GGA-PBEsol run on hexagonal MoW2N3 (space group P-6m2), neutral native nitrogen interstitial (N_i), 24-atom supercell finished: mean density of states in a window of roughly ±0.4 eV centred on E_F = 0.401 states/eV per atom
GGA-PBEsol run on tetragonal Fe3O4 (space group I41/amd), substitutional lithium impurity at the iron site (Li_Fe) (4-fold site), 1 in every 12 substituted finished: mean density of states in a window of roughly ±0.4 eV centred on E_F = 0.772 states/eV per atom, spin polarization ratio near the Fermi energy = -95.18 %, total magnetization of the cell = 21 μB, largest local magnetic moment (spin contribution) = 3.197 μB